DFT-LDA run on triclinic C23H12F3NO6Se4 [P-1, no. 2] (remark: doubtful) finished: CBM effective mass = 5.83 mₑ
PBEsol0 run on rhombohedral MoCdF6 [R-3, no. 148], (0001)-plane biaxial strain: +0.8% finished: net magnetization = 0.2 μB/atom
mBEEF run on Ge2TiSe2Te2 [C2/m] (remark: doubtful: it includes the strain energy of another functional's geometry) finished: formation energy per atom = -0.3 eV atom⁻¹
DFT (PBEsol) run on monoclinic Pb5SrTe6 [C2/m, no. 12], (001)-plane biaxial strain: -3% finished: average volume per atom = 33 Å^3/atom
MGGAC run on orthorhombic Al4CO4 [Cmc2_1, no. 36], sheared by +6.75% between the [010] and [100] axes finished: CBM effective mass = 0.41 mₑ
SCAN run on rhombohedral Sn2Mn3Se2 [R-3m, no. 166], fixed Mn3Sn2S2 cell (remark: doubtful: a control may not isolate what it is meant to, or may not be quite as described) finished: electronic DOS in a window of about ±0.2 eV centered on the Fermi energy = 0.565 states/eV per atom, spin polarization P close to the Fermi level = 17.62 %, maximum local spin moment = 2.283 μ_B
DFT (PBEsol) run on tetragonal BiZnCs [P4/nmm, no. 129] finished: single-crystal elastic constant C33 = 19.58 GPa, single-crystal elastic constant C44 = 5.86 GPa, Poisson's ratio νH in the Hill approximation = 0.249, longitudinal sound velocity vl (polycrystalline) = 2.086 km/s, aggregate shear-wave velocity VS = 1.207 km/s, Debye characteristic temperature from elastic data = 122.4 K
HSE12s run on trigonal PtAgB [P-3m1, no. 164], -2% uniaxial strain parallel to [11-20] (remark: doubtful: the cells may differ in a second way, such as a distortion that only some of them made, so their differences needn't come from the stated change) finished: electronic DOS in a window of about ±0.4 eV centered on the Fermi energy = 0.308 states/eV per atom
DFT (PBEsol) run on Au2AgCu2In [P-6m2] finished: electronic DOS in a window of about ±0.2 eV centered on the Fermi energy = 0.296 states/eV per atom
r2SCAN+rVV10 run on orthorhombic Sn4Pd3NiZr4 [Fmm2, no. 42] finished: mass per unit volume = 8.016 g/cm^3, avg. NN distance rNN = 2.691 angstrom, lattice constant a = 6.409 angstrom, unit-cell parameter b = 8.360 angstrom, unit cell dimension c = 18.83 angstrom, mean first-shell distance at the Sn site = 2.742 angstrom
HSE06 hybrid DFT run on trigonal PtLaSbO6 [P312, no. 149] finished: calculated band gap Eg = 4.2 eV
DFT (PBEsol) run on NbRu3O8 [C2/m], +2% biaxial strain in the (001) plane finished: average volume per atom = 11 Å^3/atom
BEEF-vdW run on Mg2Au2Ga [Fdd2] finished: electronic DOS in a window of about ±0.2 eV centered on the Fermi energy = 0.345 states/eV per atom, energy relative to the Immm phase = 7.73 meV per atom
SevenNet-0 (machine-learned potential) run on trigonal AlZnNi4Hf2 [P-3m1, no. 164] finished: VRH shear modulus G = 36.73 GPa, Hill-averaged Young's modulus = 102.3 GPa, single-crystal elastic constant C11 = 203.6 GPa, single-crystal elastic constant C12 = 138.5 GPa, single-crystal elastic constant C13 = 126.9 GPa, single-crystal elastic constant C33 = 236.4 GPa
DFT (PBEsol) run on Pd2AgCu2In [P3m1] finished: electronic DOS in a window of about ±0.2 eV centered on the Fermi energy = 0.332 states/eV per atom
HSE06 hybrid DFT run on monoclinic AuSrS2 [C2/m, no. 12] finished: formation energy per atom = -1.2 eV atom⁻¹
DFT (PBEsol) run on orthorhombic VZr2N3 [Immm, no. 71] finished: net magnetization = 0.2 μB/atom
r2SCAN meta-GGA run on rhombohedral Be2SrNa2F8 [R-3m, no. 166], sheared by +1.2% between the [11-20] and [1-100] axes finished: calculated minimum vertical band gap = 8.428 eV
HISS run on monoclinic Sn4CuCo2Ni [C2/m, no. 12] finished: average volume per atom = 17 Å^3/atom
HSE06 hybrid DFT run on monoclinic CdZnMg4O6 [C2, no. 5], +1% uniaxial strain parallel to [010] finished: average volume per atom = 10 Å^3/atom
DFT (PBEsol) run on Ag2UO4 [Cmmm] (remark: doubtful) finished: average high-frequency dielectric constant = 6.102, mean long-wavelength refractive index = 2.470
BLYP run on rhombohedral CdNi2AgSc4 [R-3m, no. 166], fixed Sc4AgNi2Zn cell finished: electronic DOS in a window of about ±0.2 eV centered on the Fermi energy = 0.759 states/eV per atom
BEEF-vdW run on tetragonal AlFe2Ti [P4/mmm, no. 123] finished: orbital magnetic moment of the most magnetic element = 0.024 μ_B
HISS+SOC run on tetragonal CoIr2Zr [P4/mmm, no. 123] finished: calculated band gap Eg = 0.0 eV